## elementary step cyclo[C(CH2CH2)CH(O)CHCHCHCH]* → cyclo[C(CHCH2)CH(O)CHCHCHCH]* + H* on the Ru(10-15) surface
optB88-vdW//rev-vdW-DF2 results
remark: not checked against measurements
reaction energy with each species adsorbed separately: -0.57 eV

## clean Ge(100)-p(2×2) surface with asymmetric dimers, C atom (in C9H24HfN3; bonded to 3 H and C; C-C 1.51 Å; one of 2 alike) of the adsorbed product of the step Hf(NEtMe)4 → Hf(NEtMe)3* + NEtMe*, coverage 0.78 per nm²
r²SCAN+rVV10 results
remark: the product may have lower forms
r(C-H): 1.09 angstrom
vertical distance above the highest heavy atom of the adsorbate-free surface: 1.4 angstrom

## an O vacancy in amorphous In-Ga oxide (In:Ga = 3:1), 180-atom sample no. 7
r²SCAN + transition-state theory results
remark: a learned potential made the glass; not checked against measurements
Arrhenius activation energy of the defect diffusivity (q = +2, 100–400 °C): 1.70 eV
log10 of the diffusion pre-exponential factor D0 in cm²/s, charge state +2, 100 to 400 °C: -2.8

## SbBr3(cr), molecular crystal, space group Pnma
rev-vdW-DF2 results
remark: this method missed its lab check on differences between like compounds; probably too high, as the crystal has no thermal expansion or disorder; the crystal's bond lengths may be wrong, to judge by measurements
S_gas − S_solid at 298 K and 1 bar: 177 J/(mol K)

## wurtzite Al0.67Sc0.33N(0001) film sandwiched between two V(001) electrodes under short-circuit boundary conditions, 8 cation planes thick, ordered alloy with zigzag chains of the rarer cation, bcc V strained to fit the film, single domain
spin-polarized r²SCAN+rVV10 on geometries relaxed without spin results
remark: the same calculation in HSE06 missed its lab check; the electrode is strained by up to 5.4%; an interface reacted; a band edge is near the Fermi level in r2SCAN+rVV10, so carriers may spill into the film
electron barrier Φe at the interface with negative bound polarization charge: 1.03 eV
Φn (P pointing toward the interface): 0.21 eV
p-type SBH (polarization away from the interface): 2.08 eV
EF − EV at the interface that the polarisation points towards: 2.90 eV

## O-site F dopant in low-density a-InGaZnO4 (5.24 g/cc), Fermi level at the conduction band minimum, against ½F2 and ½O2
HISS results
remark: a learned potential made the glass; not checked against measurements; some of its traps are shallow in r2SCAN, and may ionise in a larger cell
standard deviation of the formation energy over sites, charge state -1: 0.40 eV

## pristine RuAl(110), C atom (in C11H22HfN3; bonded to 2 C and Hf, and to Al and Ru of the surface) of reacted HfCp(NMe2)3 (split into C11H22HfN3 (on Al and Ru) and H (on Ru)), coverage 1.00 per nm²
r²SCAN ΔSCF on r²SCAN+rVV10 geometries results
remark: its lab check passed, but had no case like this; other products may be lower
binding energy of the C 1s photoemission line (zero at the Fermi level, calibrated using one measured line): 283.71 eV

## Si(110) surface with each outermost Si atom capped by one H atom, O atom (in C2H5O2; bonded to H and C) of reacted acetic acid (turned into C2H5O2 (with H from the slab, on Si)), coverage 0.80 per nm²
r²SCAN+rVV10 results
remark: other products may be lower
r(O-H): 0.97 angstrom
r(O-C): 1.41 angstrom
vertical distance above the highest heavy atom of the adsorbate-free surface: 2.8 angstrom